a-InZnO (In:Zn = 1:1), interstitial H (charge 0; as H on metal; nearest metals Zn at 1.7 Å, Zn at 1.9 Å, Zn at 2.5 Å, Zn at 3.1 Å and Zn at 3.1 Å) / HSE06 on r²SCAN geometries (remark: not checked against measurements; a learned potential made the glass; the structure isn't a minimum in HSE06; this form is never the stable one in HSE06) / standard deviation of the whole ESR pattern from In, Ga and H hyperfine splittings 16.9 mT / standard deviation of the whole ESR pattern from In, Ga and H hyperfine splittings (without the nucleus that adds most) 5.2 mT / participation ratio of the spin (as a share of a cell of about 160 atoms) 0.040
(100) face of bare copper, ordered monolayer of the thiol C2H6S (R-SH → RS* + ½ H2, R = ethyl), 5.26 molecules/nm², 2 per cell / rev-vdW-DF2 (remark: not checked against measurements) / work function of the uncoated surface 4.81 eV
alpha-quartz SiO₂, B replacing Si neighboring Mg replacing Si, charge -2, spin 1/2, about C1 symmetry, nucleus: Mg with 4 O at 1.87 to 2.00 Å, part of the defect, 2.0 Å from the atom with the most spin / PBEsol on HSE06 geometries (remark: the isotropic part lacks core polarization) / isotropic ²⁵Mg hyperfine coupling a 2.85 MHz / axial ²⁵Mg hyperfine coupling b (A∥ = a + 2b) -0.25 MHz
gaseous MgH(tBu), name: (tert-butyl)hydridomagnesium / ωB97M-V without VV10//ωB97X-D3(BJ) (remark: not checked against measurements) / mean static electronic polarizability 12.6 Å³
gaseous silicon tetrabromide (SiBr4), Br atom (bonded to Si; one of 4 alike), single molecule in vacuum / r²SCAN ΔSCF on r²SCAN+rVV10 geometries / core-level Br 3d5/2 binding energy (from the vacuum level, calibrated to one measured line) 76.54 eV / core-level Br 3d5/2 binding-energy shift (relative to Br bonded to H in gaseous HBr) -0.82 eV / initial-state part of the Br 3d5/2 shift (relative to Br bonded to H in gaseous HBr) 0.29 eV / final-state (screening) part of the Br 3d5/2 shift (relative to Br bonded to H in gaseous HBr) -1.11 eV
BaSnO₃ with the perovskite structure, (001) layer biaxially strained by -1%, I4/mcm space group / GGA-PBEsol (remark: not checked against measurements; functionals give different space groups) / lowest zone-center optical phonon (20-atom cell, no LO-TO splitting) 67 cm-1 / highest zone-center optical phonon (20-atom cell, no LO-TO splitting) 745 cm-1
Y- and Nb-codoped o-HfO₂ (Pca2₁), Y at 6.25% and Nb at 6.25% of the cation sublattice, (001) film, +2% epitaxial strain, one Hf₂₈Y₂Nb₂O₆₄ SQS supercell / r²SCAN+rVV10 / effective coordination number of Y 6.7 / mean bond length of Y 2.277 Å / effective coordination number of Hf 6.6 / mean bond length of Hf 2.142 Å / effective coordination number of Nb 6.1 / mean bond length of Nb 2.040 Å
a shorted capacitor of polar (Pca21) Hf0.5Zr0.5O2 (001) between Si-ended CoSi2(001) electrodes, 8 cation planes thick, ordered alloy, fluorite-type CoSi2 strained to fit the film, abrupt single-domain model, polarization counted from cubic fluorite / PBEsol on r²SCAN+rVV10 geometries (remark: not checked against measurements; the electrode is strained by up to 5.1%) / out-of-plane electric field in the film (negative if it opposes the polarization) -0.4 MV/cm
(110)-oriented silicon with hydrogen surface termination outside the reaction site, band of the Si-H stretch of SiH bonded to Ge and two Si (one mode per cell) at the reacting site after the step SiH2Cl2(g) → SiH2Cl* + Cl* (at two bonded surface atoms (bare Ge and bare Ge)), 1.3 nm² supercell / rev-vdW-DF2 (remark: not checked against measurements; the product may have lower forms) / infrared intensity (per cell, field normal to the surface) 2.5 km/mol
the reaction CH3CH2CH2* → CH3CHCH2* + H* on Mo(321) / rev-vdW-DF2 / C-H distance in the transition state (breaking bond) 1.55 Å / magnitude of the transition state's imaginary frequency (rigid slab) 794 cm-1 / net Bader charge on the adsorbate in the transition state -0.59 e / zero-point correction to the forward barrier -0.12 eV
bare ruthenium(0001), reaction TiCl4 → TiCl4* (between the inhibitors) at a full inhibitor layer of butanethiol (bound by BuSH → C4H9S* + ½ H2; 5.7 per nm²), less one molecule per cell,, in-plane cell area 1.57 nm², pressure of the gas 10 Pa / transition-state theory on r²SCAN+rVV10 (remark: not checked against measurements; each molecule is taken to wait as the bound ion; from a constrained structure, not a true saddle; the adsorbed precursor is ionized, so this holds only at about one per cell; the inhibitors move aside, over an unknown barrier; the top may be a constrained point on the way into the layer; with estimated vibrations) / Arrhenius activation energy of the reaction from the adsorbed state (250 °C) 0.79 eV / log10 of the prefactor of the reaction from the adsorbed state in s⁻¹ (250 °C) 12.1 / log10 of the rate constant of the reaction from the adsorbed state in s⁻¹ (250 °C) 4.5
model Ru native oxide: disordered RuO₂ overlayer on Ru(0001), 3.8 OH per nm², reaction [C2H3O2]* + HfCl4 → Cl* + [C2H3O2]HfCl3* at a full inhibitor layer of acetic acid (bound by AcOH + OH* → C2H3O2* + H2O; 3.8 per nm²), less one molecule per cell,, in-plane cell area 1.57 nm², pressure of the gas 10 Pa / transition-state theory on rev-vdW-DF2//r²SCAN+rVV10 (remark: not checked against measurements; its electronic state is in doubt; one patch of a glass that a learned potential made; the product can fall back, so it assumes a further step that takes 1 s; the reference layer relaxed to a lower form; with estimated vibrations) / log10 of the net rate per site in s⁻¹, ignoring competing reactions (150 °C) -1.8 / log10 of the net rate per site in s⁻¹, ignoring competing reactions (250 °C) -3.0 / log10 of the net rate per site in s⁻¹, ignoring competing reactions (350 °C) -4.9